{"formula": "Rh", "sg": "Fm-3m", "case": "in uniaxial strain normal to (110), lateral lattice held", "xc": "r²SCAN", "remark": "run without spin, though a magnetic state lies lower at the highest stress; past the first instability in r2SCAN", "normal stress σ along the in-plane [001] direction at the highest point of the stress-strain curve (σ > 0 in tension) [GPa]": 35.4, "in-plane normal stress σ ⊥ [001] at σ_max (+ for tension) [GPa]": 26.3, "smallest rhodium–rhodium separation at maximum stress between atoms that were neighbours at zero strain [angstrom]": 2.69, "longest Rh–Rh bond length at peak stress (bonds as defined in the unstrained crystal) [angstrom]": 3.90}